First-principles data

PBEsol run on Co2PtTe6(11-20) surface in P-31m, 6.7 Å film (remark: doubtful) finished: density of states within about 0.2 eV of the Fermi energy = 0.791 states/eV per atom
PBEsol run on AuCu(110) surface in Pm-3m, 8.6 Å film (remark: doubtful) finished: density of states within about 0.2 eV of the Fermi energy = 0.289 states/eV per atom
r2SCAN run on HfAu4Ga in Cmmm, (100) surface, 4.9 Å film finished: density of states within about 0.2 eV of the Fermi energy = 0.628 states/eV per atom
PBEsol run on Cu3In2 in P-3m1 finished: density of states within about 0.2 eV of the Fermi energy = 0.243 states/eV per atom
PBEsol run on BaPtGa3 in I4mm finished: density of states within about 0.2 eV of the Fermi energy = 0.493 states/eV per atom, isotropic shear modulus μ (Hill approximation) = 31.59 GPa, Hill Young's modulus E_H = 82.79 GPa, single-crystal elastic constant C11 = 111.4 GPa, single-crystal elastic constant C12 = 38.88 GPa, single-crystal elastic constant C13 = 60.44 GPa
r2SCAN+rVV10 run on ScHfCoZn in P4mm, (110) surface, 4.5 Å film finished: density of states within about 0.2 eV of the Fermi energy = 0.619 states/eV per atom, highest spin moment of any atom = 1.159 μ_B
MS1 run on Ta2W3Mo2 in R-3m finished: density of states within about 0.2 eV of the Fermi energy = 0.395 states/eV per atom
rVV10 run on YMn2B2(100) surface in I4/mmm, 6.9 Å film finished: density of states within about 0.2 eV of the Fermi energy = 0.895 states/eV per atom, near-E_F spin polarization = -7.54 %, highest spin moment of any atom = 2.676 μ_B